| crystal | space group | case | theory | remark | result |
|---|---|---|---|---|---|
| YB4 | P4/mbm, no. 127 | substitutional Cd impurity at the Y site, substituted fraction x = 1/8 | r²SCAN | - | electronic density of states near the Fermi level (within about 0.4 eV) 0.118 states/eV per atom |
| InGaAl2Sb4 | P-42m, no. 111 | - | HSE06 | - | electronic density of states near the Fermi level (within about 0.4 eV) 0.341 states/eV per atom |
| Y4Ir3Au | P4/mmm, no. 123 | substitutional Ta impurity at the Y site (13-fold site), dopant: Ta, 6.25% | OFR2 | - | electronic density of states near the Fermi level (within about 0.4 eV) 0.552 states/eV per atom |
| IrCuAl2 | Cmme | - | vdW-DF-cx | - | electronic density of states near the Fermi level (within about 0.4 eV) 0.087 states/eV per atom |
| Zr4IrGa | P4/mcc, no. 124 | neutral missing Ga atom, 24-atom supercell | PBEsol | - | electronic density of states near the Fermi level (within about 0.4 eV) 1.203 states/eV per atom |
| CsCl-type CoSi | - | substitutional Ga impurity at the Si site, substituted fraction x = 1/16 | HSE06 | - | electronic density of states near the Fermi level (within about 0.4 eV) 0.097 states/eV per atom; spin polarization around the Fermi energy 39.77 %; total magnetization of the cell 14.95 Bohr magnetons; highest spin moment of any atom 1.084 Bohr magnetons |
| W4MnCr7Ge2Si2 | Fmm2, no. 42 | - | HSE06 | - | electronic density of states near the Fermi level (within about 0.4 eV) 0.299 states/eV per atom; spin polarization around the Fermi energy 13.42 %; highest spin moment of any atom 3.488 Bohr magnetons |
| YRhPt2 | P4/mmm | neutral Y vacancy, 32-atom cell | PBEsol | - | electronic density of states near the Fermi level (within about 0.4 eV) 0.920 states/eV per atom |
| Mn5Ni | P-62m, no. 189 | substitutional Al impurity at the Ni site, dopant: Al, 16.7% | HSE06 | - | electronic density of states near the Fermi level (within about 0.4 eV) 0.724 states/eV per atom |
| MAX-phase Mo2GaC | - | substitutional Nb impurity at the Mo site, substituted fraction x = 1/16 | HSE06 | - | electronic density of states near the Fermi level (within about 0.4 eV) 0.443 states/eV per atom |
| VPt3Te8 | P-3m1, no. 164 | neutral missing Pt atom (site 2 of 2), 36-atom supercell | LDA | - | electronic density of states near the Fermi level (within about 0.4 eV) 0.630 states/eV per atom; spin polarization around the Fermi energy 34.81 %; total magnetization of the cell 4.622 Bohr magnetons; highest spin moment of any atom 1.662 Bohr magnetons |
| IrPd3Ge2Si2 | Pm, no. 6 | substitutional As impurity at the Ge site (site 2 of 2), dopant: As, 12.5% | HSE06 | - | electronic density of states near the Fermi level (within about 0.4 eV) 0.200 states/eV per atom |
| Sc3PtGa5 | P-62m, no. 189 | - | HSE06 | - | electronic density of states near the Fermi level (within about 0.4 eV) 0.189 states/eV per atom |
| L12 MnPt3 | - | substitutional Ti impurity at the Mn site, substituted fraction x = 1/8 | SOGGA | doubtful | electronic density of states near the Fermi level (within about 0.4 eV) 0.735 states/eV per atom |
| Sc2Rh4ZnSn | R-3m, no. 166 | substitutional In impurity at the Zn site, substituted fraction x = 1/4 | rev-vdW-DF2 | - | electronic density of states near the Fermi level (within about 0.4 eV) 0.440 states/eV per atom |
| NbP4 | C2/c, no. 15 | - | PBEsol | - | electronic density of states near the Fermi level (within about 0.4 eV) 0.402 states/eV per atom |